Computed values

A Ga–N defect pair (Ga$_{\mathrm{Al}}$–N$_{\mathrm{O}}$) in α-Al$_2$O$_3$ [R$\bar{3}$c] (charge 0, spin 1/2, about C1 symmetry, nucleus: O with 4 Al at 1.87 to 2.02 Å, 2.66 Å from the atom with the most spin) was studied in PBEsol on HSE06 geometries, where its ¹⁷O isotropic hyperfine coupling constant equals -11.5 MHz, its anisotropic ¹⁷O hyperfine coupling constant b (A∥ = a + 2b) equals -9.44 MHz, its nuclear quadrupole coupling constant of ¹⁷O equals 2.27 MHz and its net spin within the atom's Voronoi cell equals 0.057 electrons.

La on Zr's site next to Ta on Zr's site in monoclinic ZrO2 [P21/c] (charge +1, spin 1/2, about C1 symmetry, nucleus: O with 1 Ta at 2.02 Å, 1 Zr at 2.08 Å, 1 O at 2.09 Å and 1 La at 2.40 Å, 2.09 Å from the atom with the most spin) was studied in PBEsol on HSE06 geometries (remark: a lower, rearranged state exists), where its ¹⁷O isotropic hyperfine coupling constant equals -38.7 MHz, its anisotropic ¹⁷O hyperfine coupling constant b (A∥ = a + 2b) equals -57.6 MHz, its nuclear quadrupole coupling constant of ¹⁷O equals -5.07 MHz and its net spin within the atom's Voronoi cell equals 0.359 electrons.

Si on Hf's site next to Ti on Hf's site in HfO2 [Pca21] (charge -3, spin 3/2, about C1 symmetry, nucleus: O with 1 Si at 1.67 Å, 1 Hf at 2.11 Å and 1 Ti at 2.20 Å, 2.2 Å from the atom with the most spin) was studied in DD-PBE0 on HSE06 geometries (remark: a state with opposed spins is lower; the ground state is unsure; the electron may be partly the host's own), where its ¹⁷O isotropic hyperfine coupling constant equals -13.5 MHz, its anisotropic ¹⁷O hyperfine coupling constant b (A∥ = a + 2b) equals -2.96 MHz and its net spin within the atom's Voronoi cell equals 0.090 electrons.